Simulation summary

Formula  Symmetry  Case  Theory  Remark  Result
Ru(C2H5)(CO)* dissociation into Ru(CO)* and C2H5* on Ru(10-15)  -  -  optB88-vdW//rev-vdW-DF2  this method puts whole depositions too far uphill  energy of reaction with all species adsorbed separately -0.12 eV
Li5Sn2  R-3m  cell and coordinates from the r²SCAN meta-GGA  hybrid DFT (HSE06)  -  ⟨v_F⟩ 9.99 ×10⁵ m/s
the aqueous equilibrium [Cr(H2O)6]³⁺ + C2H3N3 ⇌ [Cr(C2H3N3)(H2O)5]³⁺ + H2O  -  ligand, in any protonation state: 1,2,4-triazole  LC-ωPBE-D3(BJ)/SMD//B3LYP-D4 with no outer waters  the same calculation in ωB97M-V/SMD missed its lab check; the method's mean absolute error on like measurements is 8.8 log units  log10 of the stability constant at 25 °C 4.6
Mo(110)/a-SiO2/Mo(110) stack with 1.8 extra O atoms per nm²  -  O atom (bonded to 2 Si at 1.62 to 1.63 Å with an angle of 126°; 4.2 Å into the amorphous SiO2 from the electrode's outer plane) in a stack  LAK ΔSCF on r2SCAN geometries  atoms' shifts narrowly missed their lab check; one small model of the interface; the stack has a lower, rebuilt form; the shift's zero is unsure by a few tenths of an eV  O 1s peak shift toward higher binding energy from the average position in a-SiO2 at 3 to 5.5 Å from the metal surface 0.07 eV
gas-phase dissociative ionization e⁻ + ZnEt2(NCMe) → ZnEt(NCMe)⁺ + C2H5 + 2 e⁻  -  NCMe: acetonitrile  r2SCAN-D4//ωB97X-D3(BJ)  not checked against measurements  thermochemical reaction threshold ΔE(0 K) 7.41 eV
Al2O3/SiO2 bilayer on (001) silicon  -  Si atom (bonded to 1 H at 1.48 Å and 3 Si at 2.35 to 2.38 Å; 0.6 Å into the Si from the Si/SiO2 interface at the channel's lower face) in a stack  r2SCAN ΔSCF on HSE06 geometries  atoms' shifts narrowly missed their lab check; one small model of the interface; the frozen core made Si's shifts 12% too large in test molecules  Si 2p core-level shift with respect to the mean binding energy in the silicon interior -0.03 eV
CHCHCHCHCHC adsorbed on C49 TiSi2(021) with Si termination (a < c < b setting)  -  -  optB88-vdW//rev-vdW-DF2  the same calculation in rev-vdW-DF2 missed its lab check  energy of formation from CH4(g) and H2(g) 6.28 eV
non-crystalline SiO2 with 4.1 surface OH groups per square nanometer  -  reaction O-H* + GeH4 → O-GeH3* + H2, 10 Pa gas pressure, 1.45 nm² cell  transition-state theory on r2SCAN+rVV10  not checked against measurements; one patch of a glass that a learned potential made; the slab has a lower form  log10(ν_des / s⁻¹) of the gaseous product at 250 °C 12.7; log10(k_des/s⁻¹) of the gaseous product at 250 °C 13.0
amorphous InGaZnO4 (cooled at 3 K/ps)  -  O atom (bonded to 1 In, 1 Ga and 2 Zn at 1.96 to 2.21 Å), defect-free, quenched sample 7  DFT (r2SCAN)  such values missed their lab check; a learned potential made the glass  ¹⁷O C_Q -2.29 MHz; asymmetry parameter η of the electric field gradient tensor 0.71
Hf2PbC  P63/mmc  cell and coordinates from the r²SCAN meta-GGA  r2SCAN+SOC  -  ballistic conductance per unit area across the (0001) plane 0.193 ×10¹⁵ S/m²; ballistic conductance per unit area across the (10-10) plane 0.632 ×10¹⁵ S/m²; ballistic conductance per unit area across the (11-20) plane 0.638 ×10¹⁵ S/m²; ballistic conductance per unit area across the (10-11) plane 0.624 ×10¹⁵ S/m²
Hf(OEt)4 adsorbed on amorphous Si3N4 with 4.3 NH2 and 4.3 NH per nm²  -  coverage 0.43 per nm², intact  r2SCAN+rVV10  one small patch, and a learned potential made the glass; the surface is metastable, as it has a lower form  min. d(Hf–N), adsorbate Hf to surface N 2.25 angstrom; min. d(O–Si), adsorbate O to surface Si 1.82 angstrom; N-H(surf)···O hydrogen bond length (shortest, H···O) 2.12 angstrom; largest-magnitude change in Hf-O bond length on adsorption (signed) 0.307 angstrom; largest-magnitude change in C-O bond length on adsorption (signed) 0.034 angstrom
the reaction NH3* + Cl* → NH2* + HCl* on Rh(211)  -  -  harmonic transition-state theory on RPBE//rev-vdW-DF2  only an estimate, as no saddle converged; a reactant or product has no intact minimum  log10 of the forward rate constant in site⁻¹ s⁻¹ at 200 °C and unit coverages -8.0; log10 of the forward rate constant in site⁻¹ s⁻¹ at 300 °C and unit coverages -4.5; log10 of the forward rate constant in site⁻¹ s⁻¹ at 400 °C and unit coverages -2.1
TiAl3  I4/mmm  Mg_Al defect, lowest of the nonequivalent sites, elemental-reference or zero-vacancy-energy bounds for the rich limits, equilibrium with other compounds disregarded  DFT (r2SCAN)  not checked against measurements  defect formation energy of dissolved Mg, Ti-rich chemical potentials, bulk Mg reference 0.48 eV; defect formation energy of dissolved Mg, Al-rich chemical potentials, bulk Mg reference 1.06 eV
Ca on the Ga site at the 180° domain boundary on the (21-30) plane in wurtzite GaN  -  array of kinks spaced 2.5 cells apart on an IDB*, wall moves as the kinks move, defect of charge -1, wall area 87 Å²/defect  HSE06 on r2SCAN+rVV10 geometries  not checked against measurements  DW migration barrier, defect-free, same wall area 1.137 eV
HCl–graphene adsorption complex (freestanding sheet)  -  adsorbed as the whole molecule, 0.77 per square nanometre  r2SCAN+rVV10  -  E_def(surface) 0.00 eV; adsorbate strain energy (distortion/interaction analysis) 0.00 eV; interaction energy of the deformed adsorbate and surface -0.16 eV; E_ads,nl (nonlocal dispersion part of the adsorption energy) -0.08 eV; zero-point energy change upon adsorption (ΔZPE) 0.02 eV; highest harmonic ν̃ of the adsorbate 2879 cm⁻¹
initially bare monoclinic ZrO2(-111), after replacing 1.5 O per nm² by S  -  reaction O(surface) + H2S(g) → S(surface) + H2O(g), 1.33 nm² cell  RPBE//r2SCAN+rVV10  not checked against measurements  cumulative average reaction energy up to this coverage, starting from zero -0.22 eV; mean reaction energy between 0.8 nm⁻² and this coverage -0.16 eV
MoN  Pnma  vacancy-mediated Ru diffusion, Mo-site substitution plus Mo vacancy, b < c < a cell convention, element-rich limits at the elemental phases or spontaneous vacancy onset, ignoring other compounds  RPBE on r2SCAN geometries  the same calculation in r2SCAN missed its lab check; the perfect host can distort, which makes this less sure; a lower path may be missing; diffusion in real samples may be far faster  Mo-rich activation energy for diffusion via equilibrium vacancies 2.95 eV; N-rich activation energy for diffusion via equilibrium vacancies 2.51 eV
ZnO  -  (Sn_Zn + Cu_Zn) complex, q = +1  DFT (r2SCAN)  -  net atomic charge from Bader analysis for one O atom 1.2 Å from the center of the defect -1.24 e; net atomic charge from Bader analysis for one O atom 1.9 Å from the center of the defect -1.27 e; O Bader charge (mean of 2 atoms, 2.9 Å from defect centre) -1.26 e; O Bader charge (mean of 2 atoms, 3.0 Å from defect centre) -1.24 e; net atomic charge from Bader analysis for one Zn atom 3.0 Å from the center of the defect 1.26 e; net atomic charge from Bader analysis for one O atom 3.6 Å from the center of the defect -1.28 e
m-HfO2  -  B_Hf defect, charge +1, spin 1, about C1 symmetry, nucleus: Hf with 7 O at 2.03 to 2.20 Å, 4.39 Å from the atom with the most spin  DD-PBE0 on HSE06 geometries  a lower, rearranged state exists  net spin within the atom's Voronoi cell -0.013 electrons
GaN  -  Rh_Ga defect, charge state +2, free-carrier scattering neglected, defect concentration 1 × 10²⁰ cm⁻³  r2SCAN + T-matrix and Boltzmann transport  this method missed its lab check on dopants that give free carriers; the defect's scattering is probably a little low  mean phonon relaxation rate due to defect scattering at 1 THz 0.034 ns⁻¹; mean phonon relaxation rate due to defect scattering at 1.5 THz 0.21 ns⁻¹; mean phonon relaxation rate due to defect scattering at 2 THz 0.91 ns⁻¹; mean phonon relaxation rate due to defect scattering at 3 THz 23 ns⁻¹; mean phonon relaxation rate due to defect scattering at 4 THz 82 ns⁻¹; mean phonon relaxation rate due to defect scattering at 6 THz 53 ns⁻¹
WSe2 (monolayer)  -  recoil ejection of Se from the surface, kick 25° from the outward normal at a random open azimuth to the Se atom, which has 3 Se-W bonds to the surface and is outermost, 1.51 nm² cell at 0 K  RPBE on r2SCAN geometries  not checked against measurements  rigid dissociation energy for loss of neutral Se (no atoms relaxed) 5.01 eV
gas-phase ion-pair formation e⁻ + CoCl2(OMe2) → CoCl(OMe2)⁺ + Cl⁻ + e⁻  -  -  r2SCAN-D4//ωB97X-D3(BJ)  not checked against measurements  thermochemical reaction threshold ΔE(0 K) 7.42 eV
clean Si-Co-Si trilayer-terminated CoSi2(111)  -  C atom (in C4H10AlO; bonded to 3 H and C; one of 2 alike) of reacted AlMe2(OiPr) (split into C4H10AlO (on Co and Si) and CH3 (on Si)), adsorbed at a surface density of 0.91 × 10¹⁴ per cm²  RPBE ΔSCF on r2SCAN+rVV10 geometries  its lab check passed, but had no case like this; other products may be lower; the hole is probably overscreened in this small cell  C 1s core-level binding energy (CLBE, Fermi-level reference, aligned to one measured peak) 285.25 eV
Ir  Fm-3m  step along [010] on the (100) surface, unreconstructed, one layer high  DFT (PBEsol)  the same calculation in r2SCAN+rVV10 missed its lab check; not converged with the slab's thickness or the k-mesh  ratio of this step's formation energy per unit length to that of the step along [011] 1.77
fourth transition state in the aqueous cleavage of the Si-N bond of Si(NHSiH3)2F-NHSiH3 (a cluster model of silicon nitride) by NH3  -  3 further explicit waters, etchant at 1 mol/L, associative path; at this point: Si-N breaks  B3LYP-D4/C-PCM  -  Si–N(leaving group) distance 2.628 angstrom; unsigned wavenumber of the imaginary mode 108 cm⁻¹
one N dopant at a first-layer Ti lattice site of the Ti(0001) slab  -  N displaced from the lattice site after relaxation  BEEF-vdW on rescaled rev-vdW-DF2 geometries  the same calculation in rev-vdW-DF2 missed its lab check on pure metals; magnetic, but relaxed without spin  substitutional incorporation energy (N source: gaseous NH3 minus 3/2 H2, Ti sink: crystalline Ti) -1.55 eV; energy of the impurity at this site relative to the same kind of site 4.5 Å deep (negative means more stable here) -1.32 eV
amorphous In2O3 (a-In2O3)  -  O atom (bonded to 3 In; 2.42 Å from the defect) at interstitial H (charge -1; as H on metal; nearest metals In at 1.9 Å, In at 1.9 Å, In at 2.6 Å, In at 2.6 Å and In at 3.8 Å)  DFT (r2SCAN)  such values missed their lab check; a learned potential made the glass; usually not the lowest form at this charge  ¹⁷O C_Q 4.33 MHz; asymmetry parameter η of the electric field gradient tensor 0.56
gas-phase SnH3(NiPr2) fragmentation yielding SnH3 and NiPr2  -  -  r2SCAN-D4//ωB97X-D3(BJ)  not checked against measurements  bond dissociation energy (BDE) at 0 K 2.19 eV
polar orthorhombic (Pca21) ZrO2 with Ba on 6.25% of the cation sites and compensating vacancies on 3.12% of the O sites  -  stress-free, one quasi-random Zr30Ba2O62 cell, uniform polarization reversal with oxygen crossing the cation planes, through Pbcm  DFT-LDA  the same calculation in r2SCAN+rVV10 missed its lab check; real films switch at far lower fields  forward intrinsic coercive field (maximum-slope estimate from the switching path) 15.4 MV/cm; E_c,int from the path's maximum slope, backward direction 15.4 MV/cm
aqueous conversion of [Hf(C2H4NO2)(OH)4]⁻ (distorted octahedral, singlet, ligand bound by 1 amine N and 1 carboxyl O) to [Hf(C2H4NO2)(OH)4(H2O)]⁻ (octahedral, singlet, ligand bound by 1 carboxyl O)  -  balanced by liquid water; ligand, in any protonation state: glycinate  r2SCAN-D4/SMD//B3LYP-D4 with no outer waters  not checked against measurements  change in standard Gibbs free energy at 25 °C 19.1 kJ mol⁻¹
(11-20) slab in vacuum with 10 cation layers cleaved from bulk wurtzite AlN (space group P6_3mc)  -  double-sided HCl adsorption, 1 per side per 27 Å² cell  r2SCAN+rVV10  not checked against measurements  surface relaxation of the metal-layer spacing d_1,2 compared with the bulk crystal (first layer outermost, mean of both surfaces) -5.5 %; surface relaxation of the metal-layer spacing d_2,3 compared with the bulk crystal (first layer outermost, mean of both surfaces) 0.8 %; surface relaxation of the metal-layer spacing d_3,4 compared with the bulk crystal (first layer outermost, mean of both surfaces) 0.0 %; surface relaxation of the metal-layer spacing d_4,5 compared with the bulk crystal (first layer outermost, mean of both surfaces) 0.0 %; surface relaxation of the metal-layer spacing d_5,6 compared with the bulk crystal (first layer outermost, mean of both surfaces) 0.1 %
the reaction CH3N(C)CH2CH(CH2)O* → CH3N(C)CH2CHCH2* + O* on Ni(111)  -  -  rev-vdW-DF2  this method missed its lab check  activation energy from the adsorbed reactant 0.44 eV